Calculated properties

hexagonal VW₃Se₆Te₂ (No. 187) was studied in r2SCAN (remark: doubtful: it includes the strain energy of another functional's geometry), where its formation energy per atom equals -0.53 eV per atom.

CoAgAl (P3m1) was studied in HSE06 (remark: doubtful), where its formation energy per atom equals -0.03 eV per atom.

Within HSE06, LaOs2Ga2C (P4/mmm) is found to have a formation energy per atom of -0.35 eV per atom.

hexagonal LuAl₂ (No. 191) was studied in HSE06, where its formation energy per atom equals -0.51 eV per atom.

trigonal CaMgPd₂Si₂ (No. 164) was studied in SCAN+rVV10 (remark: doubtful: it includes the strain energy of another functional's geometry), where its formation energy per atom equals -0.74 eV per atom.

orthorhombic Ca₃AlNSb₂ (No. 71) was studied in MACE-MPA-0 (machine-learned potential), where its formation energy per atom equals -0.89 eV per atom.

trigonal InAl₂N₂As (No. 156) was studied in PBEsol, where its formation energy per atom equals -0.37 eV per atom.

tetragonal Ba₂Cd₄InSi₃ (No. 115) was studied in r2SCAN, where its formation energy per atom equals -0.29 eV per atom.

Within SG4, tetragonal NaZn₂AlSe₄ (No. 121) is found to have a formation energy per atom of -0.73 eV per atom.

AuNi2InSn4 (P-3m1) was studied in r2SCAN, where its formation energy per atom equals -0.14 eV per atom.

ScHf2As (Cmcm) was studied in HSE06, where its formation energy per atom equals -0.73 eV per atom.

orthorhombic KNaMgCdBi₂ (No. 25) was studied in LDA, where its formation energy per atom equals -0.42 eV per atom.